WTiMo2S8 (space group Imm2), neutral S-on-Mo antisite defect, 24-site supercell by r²SCAN => density of states within about 0.4 eV of the Fermi level 0.366 states/eV per atom
CaLaCo4 (space group F-43m), neutral La-on-Ca antisite defect, 24-site supercell by r²SCAN => density of states within about 0.4 eV of the Fermi level 0.894 states/eV per atom, spin polarisation near the Fermi level -61.03 %, net spin moment of the cell 17.86 μB, largest spin moment on one atom 1.607 μB